Calculated properties

monoclinic CrGa5Mn4Ag5Te15 (Cm); DFT-r2SCAN; ρ_calc 5.50 g/cm3; E_hull (compound itself excluded from the hull) 50 meV/atom; cohesive energy 3.00 eV/atom; density of states at the Fermi energy 0.03 per eV per atom
monoclinic ThTe2O6 (P21/c); r2SCAN+rVV10; ρ_calc 6.81 g/cm3; E_hull (compound itself excluded from the hull) -19 meV/atom; cohesive energy 5.34 eV/atom [lab value: ThTe2O6 (cubic): density = 5.95 g/cm³ (X-ray density, powder X-ray diffraction)]
wurtzite ZnS (P63mc); r2SCAN+rVV10; ρ_calc 4.18 g/cm3; E_hull (compound itself excluded from the hull) -568 meV/atom; cohesive energy 3.35 eV/atom [lab value: density = 4.09 g/cm³ (wurtzite 2H, X-ray density); ZnS (phase not stated): cohesive energy = 615.51 kJ/mol (enthalpy of atomisation at 298.15 K)]
tetragonal RbTeO3 (I4mm); DFT-r2SCAN; ρ_calc 5.11 g/cm3; E_hull (compound itself excluded from the hull) 73 meV/atom; cohesive energy 3.65 eV/atom
hexagonal ReZr8 (P-6m2); DFT-r2SCAN; ρ_calc 7.70 g/cm3; E_hull (compound itself excluded from the hull) 158 meV/atom; cohesive energy 5.82 eV/atom; density of states at the Fermi energy 1.05 per eV per atom
tetragonal PtRhMg4 (I422); DFT-r2SCAN; ρ_calc 5.89 g/cm3; E_hull (compound itself excluded from the hull) 7 meV/atom; cohesive energy 3.57 eV/atom; density of states at the Fermi energy 0.29 per eV per atom
cubic AlCrVGe (F-43m); DFT-r2SCAN; ρ_calc 5.71 g/cm3; E_hull (compound itself excluded from the hull) 167 meV/atom; cohesive energy 4.02 eV/atom; density of states at the Fermi energy 0.36 per eV per atom
orthorhombic HfRbCsO3 (Pnma); r2SCAN+rVV10; ρ_calc 6.15 g/cm3; E_hull (compound itself excluded from the hull) -2 meV/atom; cohesive energy 5.56 eV/atom
tetragonal Ir4BaSi4 (I4/m); DFT-r2SCAN; ρ_calc 10.66 g/cm3; E_hull (compound itself excluded from the hull) 30 meV/atom; cohesive energy 6.29 eV/atom; density of states at the Fermi energy 0.37 per eV per atom
trigonal Mo2ThO8 (P-3m1); DFT-r2SCAN; ρ_calc 4.87 g/cm3; E_hull (compound itself excluded from the hull) 58 meV/atom; cohesive energy 6.28 eV/atom [lab value: Mo2ThO8 (β (orthorhombic, low-temperature), Pbca): density = 5.01 g/cm³]
trigonal Cr2Ni2Ge2O9 (P-3c1); r2SCAN+U; ρ_calc 5.81 g/cm3; E_hull (compound itself excluded from the hull) 60 meV/atom
Ca2Tm3As3TeS (Cm); DFT-r2SCAN; ρ_calc 6.44 g/cm3; E_hull (compound itself excluded from the hull) 112 meV/atom
TaNb3C4 (Pm-3m); DFT-r2SCAN; ρ_calc 9.40 g/cm3; E_hull (compound itself excluded from the hull) 12 meV/atom; cohesive energy 7.87 eV/atom; density of states at the Fermi energy 0.34 per eV per atom
NiAs-type VTe; DFT-r2SCAN; ρ_calc 6.42 g/cm3
tetragonal Sn2PbPo3 (I4/mmm); r2SCAN+rVV10; ρ_calc 8.56 g/cm3; E_hull (compound itself excluded from the hull) 6 meV/atom; cohesive energy 3.10 eV/atom; density of states at the Fermi energy 0.01 per eV per atom
CsCuO (Ibca); r2SCAN+U; ρ_calc 4.84 g/cm3; E_hull (compound itself excluded from the hull) 26 meV/atom
YHSe (P-6m2); DFT-r2SCAN; ρ_calc 5.61 g/cm3; E_hull (compound itself excluded from the hull) -88 meV/atom; cohesive energy 4.66 eV/atom
trigonal Ta2Zn4O9 (P-3c1); DFT-r2SCAN; ρ_calc 7.77 g/cm3; E_hull (compound itself excluded from the hull) 31 meV/atom; cohesive energy 5.46 eV/atom
tetragonal TaHgO3 (I4122); DFT-r2SCAN; ρ_calc 9.40 g/cm3; E_hull (compound itself excluded from the hull) -38 meV/atom; cohesive energy 5.69 eV/atom
rhombohedral NbTi4CN4 (R3m); DFT-PBEsol; ρ_calc 6.06 g/cm3; E_hull (compound itself excluded from the hull) 43 meV/atom; density of states at the Fermi energy 0.40 per eV per atom
monoclinic Cu5S2Cl3 (C2); DFT-PBEsol; ρ_calc 4.46 g/cm3; E_hull (compound itself excluded from the hull) 30 meV/atom; density of states at the Fermi energy 0.62 per eV per atom
monoclinic ordered TiSe0.5S1.5 (C2/m); r2SCAN+rVV10; ρ_calc 3.74 g/cm3; E_hull (compound itself excluded from the hull) 5 meV/atom; cohesive energy 5.09 eV/atom; density of states at the Fermi energy 0.05 per eV per atom
MnFeNi2B4 (Pm); DFT-r2SCAN; ρ_calc 6.99 g/cm3; E_hull (compound itself excluded from the hull) 36 meV/atom; cohesive energy 5.53 eV/atom; density of states at the Fermi energy 0.35 per eV per atom
cubic V3Fe2LiO8 (P4332); r2SCAN+U; ρ_calc 4.58 g/cm3; E_hull (compound itself excluded from the hull) -6 meV/atom